With DFT (r2SCAN), we obtain for CaSc2O4 (Cmcm) an elastic constant (C44) of 104 GPa, an elastic constant (C55) of 58.4 GPa and an elastic constant (C66) of 90.3 GPa.
With r²SCAN+rVV10, we obtain for C10H14CdN4O4 (P-1) a hole mass (along a) of 1.6 m_e.
Calculations on Mg2TaMoO6 (R3) with r²SCAN+U shifted to the HSE06 gap yield a refractive index at long wavelengths of 2.13, an electronic permittivity of 4.56, a refractive index at 589 nm of 2.22, a birefringence at long wavelengths of 0.006, a birefringence at 589 nm of 0.010 and a Abbe number of 15.
Calculations on Tl4PuS4 (C2/m) with r²SCAN+rVV10 yield an electron mass (along b) of 4.1 m_e, an electron mass (at 13° from the normal to the bc plane) of 5.3 m_e and an electron mass (at 13° from c) of 24 m_e.
With hybrid DFT (HSE06), we obtain for SrAg2CuF6 (P21/c) a theoretical band gap of 3.78 eV.
With DFT (r2SCAN), we obtain for La2Ni4GaP3 (P-4m2) a plasma frequency of 3.86 eV, a rms Fermi velocity of 4.25 ×10⁵ m/s, a resistivity times mean free path of 14.8 ×10⁻¹⁶ Ω m², a lowest plasma frequency of 2.88 eV, a highest plasma frequency of 4.27 eV and a resistivity times mean free path along best axis of 12.0 ×10⁻¹⁶ Ω m².
With DFT (r2SCAN), we obtain for Ca3In2P4 (Pnnm) a mean electron effective mass of 0.41 electron masses.
With DFT (r2SCAN), we obtain for Na4Np3TiS8 (R-3m) a field gradient Vzz (Ti) of 5.21 ×10²¹ V/m², a field gradient's asymmetry (Ti) of 0.86, a quadrupole coupling size (Ti) of 31.1 MHz and a highest NQR line (Ti) of 6.13 MHz.
With DFT (r2SCAN), we obtain for Ca2MgPd3As4 (P-4m2) an interband ε2 (3 eV) of 8.3 and an interband ε2 (5 eV) of 7.3.
With DFT (r2SCAN), we obtain for orthorhombic LiCuVO4 an elastic constant (C11) of 266 GPa, an elastic constant (C12) of 80.1 GPa, an elastic constant (C13) of 76.3 GPa, an elastic constant (C22) of 223 GPa, an elastic constant (C23) of 71.8 GPa and an elastic constant (C33) of 95.5 GPa.
With DFT (r2SCAN), we obtain for Fe3Co4Rh (P4/mmm) a nearest neighbours (Fe–Co) of 2.44 Å and a nearest neighbours (Co–Rh) of 2.52 Å.
Calculations on Fe2Mo2O7(SeO3)2·H2O (C2/c) with r²SCAN+U shifted to the HSE06 gap yield an onset of direct absorption at 1 per μm of 3.57 eV, a theoretical onset above band gap of 0.03 eV, an onset of direct absorption at 10 per μm of 3.80 eV, a direct absorption at 589 nm of 0.00 per μm and an efficiency of an ideal solar cell 0.5 μm thick by direct absorption of 1.0 %.